Computed values

We ran r2SCAN on KSnAs [#186] and found that its density ρ is 4.06 g/cm3, its decomposition energy ΔE_d (compound minus competing phases) is -38 meV/atom and its cohesive energy E_c is 2.81 eV/atom.
We ran r2SCAN+rVV10 on BaPb2Br6 [#162] and found that its density ρ is 4.90 g/cm3, its decomposition energy ΔE_d (compound minus competing phases) is 76 meV/atom and its cohesive energy E_c is 3.40 eV/atom.
When InAs2Te [#123] is calculated with r2SCAN+rVV10, the density ρ is 6.66 g/cm3, the decomposition energy ΔE_d (compound minus competing phases) is 238 meV/atom, the cohesive energy E_c is 2.81 eV/atom and the electronic DOS g(E_F) is 0.40 per eV per atom.
We ran PBEsol on In7ZrV8O32 [#12] and found that its density ρ is 4.60 g/cm3, its decomposition energy ΔE_d (compound minus competing phases) is 27 meV/atom and its electronic DOS g(E_F) is 0.31 per eV per atom.
When double perovskite strontium yttrium niobate is calculated with r2SCAN, the density ρ is 5.34 g/cm3, the decomposition energy ΔE_d (compound minus competing phases) is -34 meV/atom and the cohesive energy E_c is 6.51 eV/atom.
We ran r2SCAN+rVV10 on CuAl2AsSe2 [I-4m2] and found that its density ρ is 4.45 g/cm3, its decomposition energy ΔE_d (compound minus competing phases) is 13 meV/atom and its cohesive energy E_c is 4.03 eV/atom.
We ran r2SCAN on LaNiBN [#129] and found that its density ρ is 7.12 g/cm3, its decomposition energy ΔE_d (compound minus competing phases) is 4 meV/atom, its cohesive energy E_c is 5.93 eV/atom and its electronic DOS g(E_F) is 0.44 per eV per atom.
We ran r2SCAN+rVV10 on CaZrV2O8 [#119] and found that its density ρ is 4.01 g/cm3, its decomposition energy ΔE_d (compound minus competing phases) is -23 meV/atom and its cohesive energy E_c is 6.51 eV/atom.
We ran r2SCAN on CaInIO6 [#163] and found that its density ρ is 5.16 g/cm3, its decomposition energy ΔE_d (compound minus competing phases) is -38 meV/atom and its cohesive energy E_c is 4.06 eV/atom.
When K2Ag4Se3 [C2/m] is calculated with r2SCAN, the density ρ is 5.49 g/cm3, the decomposition energy ΔE_d (compound minus competing phases) is -12 meV/atom and the cohesive energy E_c is 2.94 eV/atom.
We ran r2SCAN+rVV10 on ZnB2C8N8 [P-3m1] and found that its density ρ is 1.73 g/cm3, its decomposition energy ΔE_d (compound minus competing phases) is 556 meV/atom and its cohesive energy E_c is 5.80 eV/atom.
When Sc3ZrBN3 [Pm-3m] is calculated with r2SCAN, the density ρ is 4.74 g/cm3, the decomposition energy ΔE_d (compound minus competing phases) is 323 meV/atom, the cohesive energy E_c is 6.31 eV/atom and the electronic DOS g(E_F) is 0.36 per eV per atom.
When ZrSnTe4 [#10] is calculated with r2SCAN, the density ρ is 5.85 g/cm3, the decomposition energy ΔE_d (compound minus competing phases) is 80 meV/atom, the cohesive energy E_c is 3.56 eV/atom and the electronic DOS g(E_F) is 0.35 per eV per atom.
When Ba2PrGaS5 [#69] is calculated with r2SCAN, the density ρ is 4.68 g/cm3 and the decomposition energy ΔE_d (compound minus competing phases) is 32 meV/atom.
When ZrNi4Sn [#216] is calculated with r2SCAN, the density ρ is 9.11 g/cm3, the decomposition energy ΔE_d (compound minus competing phases) is 28 meV/atom, the cohesive energy E_c is 4.93 eV/atom and the electronic DOS g(E_F) is 0.82 per eV per atom.
When Cu16Cd7GeSi8S32 [#8] is calculated with HSE06, the density ρ is 4.16 g/cm3 and the decomposition energy ΔE_d (compound minus competing phases) is 11 meV/atom.
We ran r2SCAN+rVV10 on CsRu2S2 [#139] and found that its density ρ is 6.26 g/cm3, its decomposition energy ΔE_d (compound minus competing phases) is -1 meV/atom, its cohesive energy E_c is 4.78 eV/atom and its electronic DOS g(E_F) is 0.26 per eV per atom.
When Sr7Al16SnSi16O64 [#147] is calculated with r2SCAN, the density ρ is 3.08 g/cm3, the decomposition energy ΔE_d (compound minus competing phases) is 14 meV/atom and the cohesive energy E_c is 6.38 eV/atom.
When Ho3FeB7 [#63] is calculated with r2SCAN, the density ρ is 8.50 g/cm3, the decomposition energy ΔE_d (compound minus competing phases) is -9 meV/atom and the electronic DOS g(E_F) is 0.19 per eV per atom.
When Cu2HgSnSe2S2 [#5] is calculated with r2SCAN+rVV10, the density ρ is 6.14 g/cm3, the decomposition energy ΔE_d (compound minus competing phases) is 25 meV/atom, the cohesive energy E_c is 3.36 eV/atom and the electronic DOS g(E_F) is 0.00 per eV per atom.
When Ca3Fe2Zr2SiO12 [#142] is calculated with r2SCAN+U, the density ρ is 4.19 g/cm3 and the decomposition energy ΔE_d (compound minus competing phases) is -9 meV/atom.
Experimentally, BaSe3 (P-421m) has a density of 5.52 g/cm³ (BaS3 type, X-ray powder diffraction). We ran r2SCAN+rVV10 on BaSe3 [P-421m] and found that its density ρ is 5.49 g/cm3, its decomposition energy ΔE_d (compound minus competing phases) is -41 meV/atom and its cohesive energy E_c is 3.84 eV/atom.
We ran r2SCAN+D4 on Nb2IrS7 [#12] and found that its density ρ is 5.33 g/cm3 and its decomposition energy ΔE_d (compound minus competing phases) is 27 meV/atom.
We ran r2SCAN+rVV10 on olivine-type magnesium thioaluminate and found that its density ρ is 2.58 g/cm3, its decomposition energy ΔE_d (compound minus competing phases) is -28 meV/atom and its cohesive energy E_c is 4.50 eV/atom.